Simulation summary

interstitial H in amorphous In-Ga-Zn oxide (In:Ga:Zn = 1:3:2) (mean over sites) was studied in HSE06 (relaxed in HSE06) + transition-state theory with r2SCAN prefactors (remark: a learned potential made the glass; not checked against measurements; in r2SCAN it would probably ionise first at some sites; a larger cell would probably lower r2SCAN's barrier at some sites), where its log10 of the hop rate (s⁻¹) for the lowest-barrier jump of metal-bound H to form a hydroxyl, charge state -1, 100 °C equals -0.9, its log10 of the hop rate (s⁻¹) for the lowest-barrier jump of metal-bound H to form a hydroxyl, charge state -1, 250 °C equals 3.0 and its log10 of the hop rate (s⁻¹) for the lowest-barrier jump of metal-bound H to form a hydroxyl, charge state -1, 400 °C equals 5.3.

Within HSE06 + transition-state theory with r2SCAN prefactors, a-Ga-Zn-O (Ga:Zn = 1:1) containing an H_i defect (averaged over sites) (remark: a learned potential made the glass; not checked against measurements; in r2SCAN it would probably ionise first at some sites; a larger cell would probably lower r2SCAN's barrier at some sites) is found to have a log10 of the hop rate (s⁻¹) for the lowest-barrier jump of metal-bound H to form a hydroxyl, charge state -1, 100 °C of -4.2, a log10 of the hop rate (s⁻¹) for the lowest-barrier jump of metal-bound H to form a hydroxyl, charge state -1, 250 °C of 0.9 and a log10 of the hop rate (s⁻¹) for the lowest-barrier jump of metal-bound H to form a hydroxyl, charge state -1, 400 °C of 3.7.

Within r2SCAN + transition-state theory, an O vacancy occupied by two H atoms in amorphous InGaZnO4 with a cooling rate of 3 K ps⁻¹ (averaged over sites) (remark: a learned potential made the glass; not checked against measurements; in r2SCAN it would probably ionise first at some sites) is found to have a log10 of the rate per second for two metal-bound H converting to H2, lowest-barrier path, charge 0, at 100 °C of -1.3, a log10 of the rate per second for two metal-bound H converting to H2, lowest-barrier path, charge 0, at 250 °C of 2.9 and a log10 of the rate per second for two metal-bound H converting to H2, lowest-barrier path, charge 0, at 400 °C of 5.2.

an O vacancy binding two H atoms in amorphous In-Ga-Zn-O (In:Ga:Zn = 1:1:2) (averaged over sites) was studied in DD-PBE0 + transition-state theory with r2SCAN prefactors (remark: a learned potential made the glass; not checked against measurements; in r2SCAN it would probably ionise first at some sites), where its log₁₀(k/s⁻¹), 2 M–H → M–H + hydroxyl via the lowest barrier, charge state 0, 100 °C equals -1.2, its log₁₀(k/s⁻¹), 2 M–H → M–H + hydroxyl via the lowest barrier, charge state 0, 250 °C equals 2.9 and its log₁₀(k/s⁻¹), 2 M–H → M–H + hydroxyl via the lowest barrier, charge state 0, 400 °C equals 5.2.